Task: estimate the transition-state theory on ωB97M-V//r²SCAN+rVV10 result for the reaction O-H* + Hf(NMe2)4 → O-Hf(NMe2)3* + HNMe2 (Hf(NMe2)4 = tetrakis(dimethylamido)hafnium) at a full inhibitor layer of methoxytrimethylsilane (bound by SiMe3(OMe) + H* → SiC3H9* + CH4O; 2.5 per nm²) on amorphous HfO2 film surface with an areal OH density of 6.7/nm² (supercell area 1.19 nm², p_gas = 10 Pa) (remark: not checked against measurements; a surface atom is drawn up, over an unknown barrier; one patch of a glass that a learned potential made; the top may be a constrained point on the way into the layer; with estimated vibrations).
Answer: Arrhenius E_a of the reaction from the adsorbed state at 250 °C 1.62 eV, base-10 logarithm of the unimolecular rate constant from the adsorbed state in s⁻¹ at 250 °C -5.8, log10 of the reverse rate constant in s⁻¹ at 250 °C 4.1 and decadic logarithm of the reaction probability per incident molecule at 250 °C -15.9

Task: estimate the transition-state theory on optB88-vdW//r²SCAN+rVV10 result for the reaction C5H14NSi* + H2 → SiMe3(NMe2) + H* at a full inhibitor layer of (dimethylamino)trimethylsilane (bound by SiMe3(NMe2) → SiC5H14N* + ½ H2; 1.8 per nm²) on bare Pt(111) surface (supercell area 1.67 nm², p_gas = 10 Pa) (remark: r2SCAN+rVV10 missed its lab check on layers' densities and losses).
Answer: Arrhenius E_a of the reaction from the adsorbed state at 250 °C 0.42 eV, base-10 logarithm of the unimolecular rate constant from the adsorbed state in s⁻¹ at 250 °C 8.3, log10 of the reverse rate constant in s⁻¹ at 250 °C 4.7, activation energy from the local Arrhenius slope for gaseous product desorption at 250 °C 1.11 eV, common logarithm of k_des in s⁻¹ for the volatile product at 250 °C 8.0 and decadic logarithm of the reaction probability per incident molecule at 250 °C -5.5